Calculated properties

HfMn4In (F-43m) by r2SCAN => lattice constant a 7.415 Å
Y3Sc2 (R-3m) by r2SCAN => lattice constant a 3.495 Å, lattice constant c 42.17 Å, density 3.981 g/cm³, mean distance to the nearest neighbour 3.403 Å, shortest distance between two atoms 3.399 Å